Formula  Space group  System  experimental value  Functional  Remark  Result
perovskite VYO$_{3}$  Pnma  -  -  r2SCAN+U  -  ΔE$_{f}$ -3.29 eV atom⁻¹
Mn$_{3}$Sb$_{5}$O$_{9}$I$_{3}$  P$\bar{1}$  -  -  the RPA on the spins' coupling (on r2SCAN+U's orbitals)  -  E$_{AFM}$ − E$_{FM}$ (RPA) -7 meV per magnetic atom
Al$_{4}$Co$_{5}$Ge  P4/mmm  -  -  DFT (r2SCAN)  -  bulk modulus 183 GPa
Ga$_{4}$Ge$_{3}$O$_{12}$  P$\bar{1}$  -  -  r2SCAN+rVV10  -  calculated energy gap 2.84 eV
Mg$_{2}$BaP$_{2}$  P$\bar{3}$m1  -  -  AMSET (on r2SCAN's bands)  -  μ$_{e}$ in the photovoltaic cell 54.5 cm²/Vs; hole mobility (μ$_{h}$) of the cell's absorber 23.7 cm²/Vs
Si2ON2  Cmc21  (110) surface  -  r2SCAN+rVV10  -  surface energy per unit area 2.17 J/m²
Ag2HgSiSeS3  P1  no spin  -  DFT (r2SCAN)  -  bulk modulus 40 GPa
Fe$_{5}$GeB$_{2}$  I4/mcm  -  -  DFT (r2SCAN)  -  average volume per atom 10.3 Å3/atom
Ni$_{4}$ThDy(311) surface  F$\bar{4}$3m  no spin  -  DFT (r2SCAN)  -  surface energy per unit area 1.43 J/m²
stannite SnBeCu$_{2}$S$_{4}$  -  -  -  DFT (r2SCAN)  -  average volume per atom 18.3 Å3/atom
Au$_{17}$Ba$_{2}$  R$\bar{3}$m  no spin  -  DFT (r2SCAN)  -  density 15.52 g/cm3; cohesive energy per atom 3.59 eV atom⁻¹; electronic DOS g(E$_{F}$) 0.184 per eV per atom
Co$_{6}$HfLaB$_{4}$  Pmmm  -  -  DFT (r2SCAN)  -  density 9.18 g/cm3; energy above the convex hull of competing phases 85 meV/atom; cohesive energy per atom 5.65 eV atom⁻¹; electronic DOS g(E$_{F}$) 0.21 per eV per atom
Hf3MoZn2  Cmmm  (132) surface  -  DFT (r2SCAN)  -  surface energy per unit area 2.03 J/m²
Mn$_{2}$P$_{4}$O$_{13}$  P2$_{1}$/c  -  -  r2SCAN+U  -  bulk modulus 52 GPa
Co$_{4}$LaB  P6/mmm  -  saturation moment per atom 0.533 μB (CeCo4B type)  DFT (r2SCAN)  -  net magnetic moment μ 0.71 Bohr magnetons per atom
VCaSi$_{2}$O$_{6}$  C2/c  -  -  spin-polarised G0W0 from HSE06  -  energy of the lowest unoccupied d state relative to the CBM (G0W0 on HSE06) 1.66 eV
ZnLiNaTe$_{2}$  P3m1  -  -  r2SCAN+rVV10  -  density 4.53 g/cm3; energy above the convex hull of competing phases 17 meV/atom; cohesive energy per atom 2.79 eV atom⁻¹
Al$_{2}$MgTe$_{4}$  I$\bar{4}$  -  -  diffusion Monte Carlo on cohesion (with LDA's fixed nodes, against r2SCAN)  -  DMC correction to E$_{coh}$ 0.12 eV atom⁻¹
Ir$_{2}$MnTa(111) surface  P4/mmm  -  -  DFT (r2SCAN)  -  surface energy per unit area 2.21 J/m²
ScAlCO  R-3m  -  -  hybrid DFT (HSE06)  -  calculated lowest direct bandgap 2.42 eV
MnMg$_{3}$S$_{4}$(221) surface  P$\bar{4}$3m  -  -  DFT (r2SCAN)  may be polar  surface energy per unit area 0.91 J/m²
Fe5Co6Al  Immm  -  -  DFT (r2SCAN)  -  net magnetic moment μ 2.07 Bohr magnetons per atom
PdK$_{2}$As$_{2}$  Cmcm  -  -  DFT (r2SCAN)  -  shear modulus of elasticity 12 GPa; E-modulus 32 GPa
MoP2  Cmc21  -  -  DFT (r2SCAN)  -  average volume per atom 14.8 Å3/atom